Computed values

tetragonal Ba2AgTe4 (No. 115) / r²SCAN+rVV10 / incompressibility 40 GPa
NZP-type CsZr2(PO4)3 / DFT-r2SCAN / incompressibility 114 GPa
rhombohedral Y2Fe7 (No. 166) / DFT-r2SCAN / incompressibility 109 GPa
tetragonal Y2Pd2Ag (No. 127) / DFT-r2SCAN / incompressibility 91 GPa
monoclinic La4Rh2Ag5 (No. 10) / DFT-r2SCAN / incompressibility 64 GPa
tetragonal YIr4Ge6 (No. 121) / DFT-r2SCAN / incompressibility 168 GPa
Ca2NiAl4Si2 (I4/mmm) / DFT-r2SCAN / incompressibility 76 GPa
melilite-type Pr2Be2GeO7 / DFT-r2SCAN / incompressibility 157 GPa
rhombohedral Ca2Pd3Bi (No. 166) / DFT-r2SCAN / incompressibility 84 GPa
rhombohedral Rh3Zn3Sb (No. 166) / DFT-r2SCAN / incompressibility 159 GPa
hexagonal Ho(OH)3 / DFT-r2SCAN / incompressibility 88 GPa
orthorhombic Sr2Ge (No. 62) / DFT-r2SCAN / incompressibility 30 GPa